Computed values

low-quartz SiO<sub>2</sub> (0001) surface covered with geminal silanols at 9.7 OH groups per nm², etch step (*O)2SiCl2 + Cl2(g) → (*O)SiCl3 + *OCl (Cl2 breaking the Si-O back bond), A<sub>cell</sub> = 1.44 nm² by HSE06-D3(BJ)//r2SCAN+rVV10 (remark: r2SCAN+rVV10 missed its lab check on barriers; a lower path may exist) => activation barrier (from the adsorbed state) 2.89 eV, transition-state energy (relative to the separated reactants) 2.63 eV, reverse barrier 0.41 eV, overall barrier (largest rise from any state to a later one) 2.89 eV
TiN(111) capped by 1 ML O in the next-layer N positions, with one in three O bearing H, reaction O-H* + Si(nPr)(OMe)3 → O-Si(nPr)(OMe)2* + MeOH (Si(nPr)(OMe)3 = trimethoxy(propyl)silane), in-plane cell area 0.93 nm² by r2SCAN+rVV10 (remark: this method missed its lab check on barriers; includes a surface proton's move) => activation barrier (from the adsorbed state) 0.93 eV